Crystal	System	Theory	Remark	log₁₀ of uptake rate on Ru(0001) over hydroxylated Si3N4 (lower limit, 250 °C)	log₁₀ of uptake rate on Ru(0001) over hydroxylated Si3N4 (lower limit, 350 °C)	Upper bound on log10 of the Ru(0001):hydroxylated Si3N4 uptake-rate ratio at 250 °C	Upper bound on log10 of the Ru(0001):hydroxylated Si3N4 uptake-rate ratio at 350 °C
pristine Ru(0001) compared to β-Si3N4(0001) bearing OH (6.0 nm⁻²) and NH (6.0 nm⁻²)	initial uptake of tricarbonyl(trimethylenemethane)ruthenium after the inhibitor acetic acid (100 Pa; a full layer wherever it stays), precursor at 10 Pa	transition-state theory on optB88-vdW//r2SCAN+rVV10 (no better than guessing on published processes)	r2SCAN+rVV10 missed its lab check on sticking probabilities; first steps on ideal surfaces, not a film's selectivity; the limits are for a further step that takes 1 s or no time; the slab has a lower form; this approach missed its lab check on selectivity; uptake on Ru(0001) is rough; uptake on hydroxylated Si3N4 may be too low	-11.2	-9.5	-9.9	-7.3